DFT results

DFT (r2SCAN) run on RbLi6(BO3)2F in Pnma, (031) surface, ending in 0.5 F (out of Li2B2O2F) over half a plane of Rb, 0.5 Li (out of 2 Li), 1.5 Li (out of 2 Li), half a plane of Rb, O, LiO, O, Li2B2O2F0.5 (out of Li2B2O2F) and LiO finished: surface energy σ = 0.7 J/m²
DFT (r2SCAN) run on Sb₃O₇F in Cmmm, No. 65, (110) face, outermost layer half a layer of F, subsurface O finished: surface energy σ = 0.7 J/m²